DFT results

Crystal & Symmetry & Case & Method & Remark & Result \\
\hline
monoclinic arsenic triselenide & - & lithium interstitial ($\mathrm{Li_{i}}$) & r²SCAN+rVV10 & this charge state isn't settled & distance between Li and its nearest neighbor As in the -1 charge state 2.53 Å \\
cubic ordered AlSb$_{0.75}$As$_{0.25}$ & No. 215 & lithium-on-aluminum substitution ($\mathrm{Li_{Al}}$), ordered alloy & DFT-HSE06 & - & distance between Li and its nearest neighbor As in the 0 charge state 2.42 Å; Li off-site displacement, q = 0 0.51 Å; distance between Li and its nearest neighbor As in the -1 charge state 2.43 Å; Li off-site displacement, q = -1 0.23 Å; distance between Li and its nearest neighbor As in the -2 charge state 2.47 Å; Li off-site displacement, q = -2 0.14 Å \\